{"formula": "rhombohedral CuNO3", "sg": "R-3c, no. 167", "xc": "SevenNet-l3i5 (machine-learned potential)", "remark": "without LO-TO splitting", "highest zone-center phonon frequency [cm-1]": 1161}
{"formula": "monoclinic CaZn2PCl3", "sg": "Pm, no. 6", "xc": "DFT-r2SCAN", "remark": "doubtful", "hole mass (harmonic mean over directions) [m_e]": 1.643}
{"formula": "tetragonal LuInV2O8", "sg": "I-4m2, no. 119", "xc": "CHGNet 0.3.0 (machine-learned potential)", "lowest optical phonon at the zone centre (negative if imaginary) [cm⁻¹]": 68.07}
{"formula": "trigonal LiZnSBr", "sg": "P3m1, no. 156", "xc": "DFT-PBEsol", "elastic Debye temperature [K]": 258.6}
{"formula": "CsNaHgF6", "sg": "P312", "xc": "r2SCAN+SOC", "formation energy [eV/atom]": -1.9}
{"formula": "HfVSi2O7", "sg": "C2", "xc": "SCAN", "net magnetic moment [μB/atom]": 0.3}
{"formula": "ZnTe", "sg": "Pmmn", "xc": "DFT-r2SCAN", "density [g/cm³]": 5.183, "mean distance to the nearest neighbour [Å]": 2.627, "lattice constant a [Å]": 4.311, "lattice constant b [Å]": 13.36, "lattice constant c [Å]": 6.440, "mean distance from the Zn site to its 4 nearest neighbours [Å]": 2.660, "measured": "ZnTe (cubic, F-43m): density 5.636 g/cm³ (single crystal, 298 K)"}
{"formula": "L10 MnPt", "xc": "DFT-HSE06", "density of states within about 0.4 eV of the Fermi level [states/eV per atom]": 0.245, "largest spin moment on one atom [μB]": 4.410, "measured": "ordered moment 4.3 μB (tetragonal, for Mn, 290 K)"}
{"formula": "orthorhombic PSF3", "sg": "Pmn21, no. 31", "xc": "DD-PBE0", "calculated band gap [eV]": 8.8}
{"formula": "monoclinic CuAg2C3N3Se2S", "sg": "Cm, no. 8", "xc": "DFT-PBEsol", "mean electron effective mass [m_e]": 0.50}
{"formula": "tetragonal Sc3Mn2Pd", "sg": "P4/mmm, no. 123", "xc": "DFT-PBEsol", "remark": "without LO-TO splitting", "highest zone-center phonon frequency [cm-1]": 258}
{"formula": "Rb2Sc2F4Br3Cl", "sg": "I4mm", "case": "-4.5% biaxial strain in the (001) plane, other dimensions held", "xc": "DFT-r2SCAN", "lowest optical phonon at the zone centre (negative if imaginary) [cm⁻¹]": -129.6, "mean electronic relative permittivity": 2.872, "long-wavelength refractive index (mean over directions)": 1.695, "birefringence (extraordinary less ordinary index)": 0.162}